Calculated properties

## LuNi4As2 (space group P42/mnm, No. 136)
DFT-r2SCAN results
mean atomic volume: 13.5 Å³/atom

## Ba4HfAs4 (space group P42/nmc, No. 137)
r2SCAN+rVV10 results
maximum acousto-optical figure of merit n⁶p²/(ρv³) for longitudinal sound waves: 32.10 10⁻¹⁵ s³/kg
maximum n⁷p²/(ρv) for Brillouin scattering: 934 10⁻⁹ m² s/kg
pressure dependence of the mean index of refraction d⟨n⟩/dP: 20.14 10⁻³ per GPa
highest photoelastic stress coefficient: 18.28 per TPa

## Y7Cu3Te12 (space group P1)
strained cells' stresses (r2SCAN+rVV10) results
longitudinal modulus used as AMSET input: 72 GPa

## Ta2Ge (space group I4/mcm, No. 140)
r2SCAN+rVV10, from the optical spectrum results
intraband plasma frequency: 3.78 eV